Computed values

TaNb₂N₃ in P-3m1, #164 | OFR2 | density of states within about 0.4 eV of the Fermi energy 0.198 states/eV per atom
Cu3AsS4 in P-43m, Ag substituting for As, 1 in 4 | vdW-DF-cx | density of states within about 0.4 eV of the Fermi energy 0.526 states/eV per atom
Cu2Al3 in P-3m1, Bi substituting for Al (11-fold site), 1 in 18 | TASK | density of states within about 0.4 eV of the Fermi energy 0.217 states/eV per atom
IrRu8 in I4/mmm | optPBE-vdW | density of states within about 0.4 eV of the Fermi energy 1.028 states/eV per atom
TiTaC in R3m, #160, molybdenum substitutional on tantalum (site 1 of 2), site fraction 1/8 | HSE12 | density of states within about 0.4 eV of the Fermi energy 0.422 states/eV per atom
La5SiTe4 in I4/m | HSE12s | density of states within about 0.4 eV of the Fermi energy 0.447 states/eV per atom
ZrSnS₂Se₂ in Cm, #8, tantalum substitutional on tin (5-fold site), site fraction 1/4 | PBEsol | density of states within about 0.4 eV of the Fermi energy 0.198 states/eV per atom
TaRh2 in Pnma | HISS | density of states within about 0.4 eV of the Fermi energy 0.399 states/eV per atom
φ-AgIn2 in I4/mcm, Ti substituting for In, 1 in 16 | r²SCAN+rVV10 | density of states within about 0.4 eV of the Fermi energy 0.432 states/eV per atom | spin polarisation near the Fermi level 12.11 % | total spin magnetic moment of the cell 1.64 Bohr magnetons | largest on-site spin moment 1.448 Bohr magnetons
MgScGa in P6₃/mmc, #194 | HSE06 | density of states within about 0.4 eV of the Fermi energy 0.228 states/eV per atom
BaSr₂Cu in R3m, #160, neutral strontium on the barium site, cell size N_atoms = 28 | HSE06 | density of states within about 0.4 eV of the Fermi energy 0.890 states/eV per atom
Nb₅Ge₃ in P6₃/mcm, #193 | HISS | density of states within about 0.4 eV of the Fermi energy 0.467 states/eV per atom
quaternary Heusler CrFeCoGa in F-43m, Mo substituting for Cr, 1 in 8 | LDA | density of states within about 0.4 eV of the Fermi energy 1.141 states/eV per atom | spin polarisation near the Fermi level 64.19 % | total spin magnetic moment of the cell 16.12 Bohr magnetons | largest on-site spin moment 1.513 Bohr magnetons
EuMg₂Sb₂ in P-3m1, #164 | PBEsol+SOC | density of states within about 0.4 eV of the Fermi energy 1.124 states/eV per atom | largest on-site spin moment 6.570 Bohr magnetons | largest magnitude of the atomic orbital moment μ_L 0.250 Bohr magnetons
MgCu₂ in P6₃/mmc, #194 | MS-PBEl | density of states within about 0.4 eV of the Fermi energy 0.384 states/eV per atom
Nb₄N₅ in I4/m, #87, hafnium substitutional on niobium, with 25% hafnium | HSE06 | density of states within about 0.4 eV of the Fermi energy 0.136 states/eV per atom
Mg₁₂In₃Bi in P4/mmm, #123, lead substitutional on magnesium (site 1 of 5), site fraction 1/24 | PBEsol | density of states within about 0.4 eV of the Fermi energy 0.389 states/eV per atom
Cs₂PdAuO₄ in Amm2, #38, neutral native cesium interstitial, cell size N_atoms = 32 | rev-vdW-DF2 | density of states within about 0.4 eV of the Fermi energy 0.518 states/eV per atom
ScAuGa in P6₃/mmc, #194, neutral gold on the gallium site, cell size N_atoms = 36 | HSE06 | density of states within about 0.4 eV of the Fermi energy 0.331 states/eV per atom
Au₃Sb₂ in Ibam, #72, phosphorus substitutional on antimony, with 25% phosphorus | PBEsol | density of states within about 0.4 eV of the Fermi energy 0.416 states/eV per atom
V₁₀Si₆C in P-31m, #162 | r²SCAN+SOC | density of states within about 0.4 eV of the Fermi energy 0.657 states/eV per atom
Ti₄CrCN₄ in C2/m, #12, neutral vacant nitrogen site (next to 2 Cr and 4 Ti), cell size N_atoms = 30 | HSE06 (remark: not the ground state) | density of states within about 0.4 eV of the Fermi energy 0.255 states/eV per atom | spin polarisation near the Fermi level -4.84 % | total spin magnetic moment of the cell 6.955 Bohr magnetons | largest on-site spin moment 2.461 Bohr magnetons
Hf₂TiSnTe₈ in P2/m, #10 | r²SCAN+D3(BJ) | density of states within about 0.4 eV of the Fermi energy 0.333 states/eV per atom
Hf₂Nb₂CN₂ in Imm2, #44, tantalum substitutional on niobium (5-fold site), with 25% tantalum | r2SCAN | density of states within about 0.4 eV of the Fermi energy 0.383 states/eV per atom